DFT results

* Be3N2 (space group R-3c): PBE magnetic moment per atom 0.0 Bohr magnetons per atom
* CaPdBN (space group P4/nmm, tetragonal): r2SCAN magnetic moment per atom 0.0 Bohr magnetons per atom
* Mn₂Pb₁₅Se₃ (space group R3̄m, rhombohedral): r²SCAN+rVV10 (remark: the magnetic order is undecided) magnetic moment per atom 0.0 Bohr magnetons per atom
* FeSbO3 (space group Ima2): r2SCAN magnetic moment per atom 0.0 Bohr magnetons per atom
* K₂CrO₄ (space group P3̄m1, trigonal): r2SCAN magnetic moment per atom 0.0 Bohr magnetons per atom
* YRu₂P₂ (space group I4/mmm, tetragonal): PBE magnetic moment per atom 0.0 Bohr magnetons per atom
* MnFeSi (space group P6̄2m, hexagonal): r2SCAN magnetic moment per atom 1.7 Bohr magnetons per atom
* Hf2ZrO6 (space group P-62m): r2SCAN magnetic moment per atom 0.0 Bohr magnetons per atom
* Ca₂C₃ (space group Pnnm, orthorhombic): r2SCAN magnetic moment per atom 0.0 Bohr magnetons per atom
* DyNi₄B₄ (space group P4₂/n, tetragonal): PBE (remark: 4f moments left out) magnetic moment per atom 0.0 Bohr magnetons per atom
* AgSn₂As₂ (space group R3̄m, rhombohedral): r2SCAN magnetic moment per atom 0.0 Bohr magnetons per atom
* BaThI₆ (space group P3̄1c, trigonal): r²SCAN+rVV10 magnetic moment per atom 0.0 Bohr magnetons per atom
* SrPt₂As₂ (space group P2₁/c, monoclinic): r2SCAN magnetic moment per atom 0.0 Bohr magnetons per atom
* K₃FeF₆ (space group Fm3̄m, cubic): r²SCAN+U (remark: the magnetic order is undecided) magnetic moment per atom 0.0 Bohr magnetons per atom
* NdTc₂Si₂ (space group I4/mmm, tetragonal): r2SCAN (remark: 4f moments left out; the magnetic order is undecided) magnetic moment per atom 0.3 Bohr magnetons per atom
* ThCo (space group R-3m): r2SCAN magnetic moment per atom 0.0 Bohr magnetons per atom